Simulation summary

Within r²SCAN, AlPO4 in P6222 is found to have a strain at the best match to Si(111) that keeps its symmetry of 13.2 %, a smallest cell that fits Si(111) within 2% of 90 Å², a strain at the best simple match to Si(111) that keeps its symmetry of 24.8 % and a strain at the best simple match to Si(111) of 24.8 %. Fe3Ge in Fm-3m was studied in r²SCAN, where its strain at the best match to Si(111) that keeps its symmetry equals 5.4 %, its smallest cell that fits Si(111) within 2% equals 167 Å², its strain at the best simple match to Si(111) that keeps its symmetry equals 5.4 % and its strain at the best simple match to Si(111) equals 5.4 %.